First-principles data

wurtzite AlN (P63mc), C on N's site next to Sc on Al's site, charge 0, spin 1/2, about C3v symmetry, nucleus: Sc with 3 N at 2.04 to 2.05 Å and 1 C at 2.12 Å, part of the defect, 2.12 Å from the atom with the most spin
functional: DD-PBE0 on HSE06 geometries
remark: not checked against measurements
eQV_zz/h at the ⁴⁵Sc nucleus: -27.2 MHz

amorphous gallium-zinc oxide (5:1 Ga:Zn), O atom (bonded to 3 Ga at 1.85 to 1.97 Å), melt-quench model no. 4, without defects
functional: r2SCAN with semicore states
remark: such values missed their lab check; a learned potential made the glass
NQCC C_Q for ¹⁷O: 3.46 MHz